DFT results

Calculations on rhombohedral In4CrMgSe8 (R3m) with SCAN+rVV10 yield a net moment of 0.26 μB per atom.

With MS0, we obtain for monoclinic CuAg4Co3 (P2/m) (+1.5% biaxial strain in the (001) plane) a net moment of 0.77 μB per atom.

Calculations on Hg2Mn2STe3 (Pmmm) with r²SCAN yield a net moment of 1.23 μB per atom.

With HSE12, we obtain for tetragonal PbCoZrLi (P42/mmc) a net moment of 0.25 μB per atom.

Calculations on rhombohedral HfCrF6 (R-3) with HSE yield a net moment of 0.50 μB per atom.

With r²SCAN, we obtain for trigonal In5Cu3Co2 (P3m1) a net moment of 0.26 μB per atom.

With r²SCAN, we obtain for Mn13Fe3 (Amm2) (+1.2% biaxial strain in the (100) plane) (remark: doubtful: it relaxed to a cell whose proportions differ from the given one's by over 8%) a net moment of 3.59 μB per atom.

Calculations on trigonal cesium hexafluoromanganate(IV) (P-3m1) (+1% biaxial strain in the (0001) plane) with r²SCAN yield a net moment of 0.33 μB per atom.

With GGA-PBEsol, we obtain for rhombohedral AlCo8Nb2Ta (R3m) (+1% uniaxial strain along [0001]) (remark: doubtful) a net moment of 0.00 μB per atom.

With r²SCAN, we obtain for orthorhombic AlPt2Mn (Cmmm) (remark: not the ground state) a net moment of 1.11 μB per atom.

With GGA-PBEsol, we obtain for tetragonal Co5Ti3 (P4/mmm) (remark: doubtful: two programs disagree under PBEsol) a net moment of 0.52 μB per atom.

With WC, we obtain for MgCo2 (Fd-3m) (spins up-up-down-down) a net moment of 0.00 μB per atom.